DFT results

Task: estimate the PBEsol on r²SCAN geometries result for a primary knock-on carbon atom in carborundum (space group P63mc, #186) (4H polytype, on one of the polytype's inequivalent sites, bonded to 4 Si, 192-atom cell at 0 K, kicked about 3° off [10-10], 59° from pointing at a bonded neighbour, on a line that passes 0.7 Å from the Si atom 3.5 Å ahead, one trajectory after a recoil of 32.6 eV) (remark: not checked against measurements).
Answer: trajectory maximum of E_pot − E_pot(perfect crystal) 24.44 eV

Q: What does harmonic free energies on r²SCAN+rVV10//rev-vdW-DF2 give for layer of H adatoms on the (100) surface of Ir (1.19 nm² cell) (remark: rough, and ignores reactions)?
A: The equilibrium areal density of the adsorbate at 200 °C and a H2 pressure of 10 Pa is 13.4 per nm², the equilibrium areal density of the adsorbate at 300 °C and a H2 pressure of 10 Pa is 13.4 per nm² and the equilibrium areal density of the adsorbate at 400 °C and a H2 pressure of 10 Pa is 13.4 per nm².

Task: estimate the HSE result for Pd on Ti's site in rutile TiO2 (space group P42/mnm) (charge +2, spin 1, about Cs symmetry, nucleus: O with 1 Pd at 1.95 Å and 2 Ti at 1.95 to 1.97 Å, 2.97 Å from the atom with the most spin, mean of 2 alike) (remark: a lower, rearranged state exists).
Answer: smallest-magnitude principal value of the ¹⁷O hyperfine tensor 1.21 MHz, ¹⁷O HFC principal value Aii (second largest in magnitude) -2.89 MHz, ¹⁷O principal hyperfine coupling constant (largest in magnitude) 5.96 MHz and core correction A1c to the ¹⁷O Fermi-contact hyperfine coupling -0.34 MHz

Q: What does r²SCAN+rVV10 give for WF6 on clean IrO2(110) (coverage 0.83 per nm², intact) (remark: this method missed its lab check; partly dissociated, with a bond stretched by over 18%; the thin slab distorts)?
A: The ΔE_ads (negative means binding) is -1.93 eV.

Q: What does GGA-PBEsol give for the Co monomer on Mo(110) with a quarter of the first-layer atoms replaced by Sb (remark: the same calculation in r2SCAN+rVV10 missed its lab check on metal adatoms; the adatom is metastable, as it's lower once it enters or rearranges the surface; functionals disagree on its spin; the added element's arrangement is assumed)?
A: The energy of adsorption from the free atom (negative for stable adsorption) is -4.492 eV.

Task: estimate the ωB97M-V//ωB97X-D3(BJ) result for gaseous Mo(SiCl3)Br3 (remark: the singlet is spin-contaminated, so the true gap may be twice this).
Answer: E(singlet) − E(triplet) 37.3 kJ mol⁻¹

Q: What does HSE06 ΔSCF give for an In atom (bonded to 5 O at 2.06 to 2.44 Å and 1 F at 2.11 Å; bonded to the added F; 1.6 Å into the amorphous InGaZnO4 from the interface) at an O vacancy with added F (charge +1; 0.9 Å into the amorphous InGaZnO4 from the interface) in a stack of a-HfO2-coated a-InGaZnO4 (remark: atoms' shifts narrowly missed their lab check; one small model of the interface; includes a wider rearrangement of the stack)?
A: The In 3d core-level shift with respect to the mean binding energy in the interior of a-InGaZnO4 without the defect is -0.02 eV.

Task: estimate the r²SCAN+rVV10 result for Cd-doped wurtzite ZnO with Cd on 25% of cation sites ((0001) film at +1% biaxial strain, one quasi-random Zn36Cd12O48 cell, uniform polarization reversal through the layered hexagonal structure).
Answer: average volume per cation in the transition-state structure 23.66 Å³, c/a (TS) 1.450 and theoretical band-gap energy (at the transition state) 0.95 eV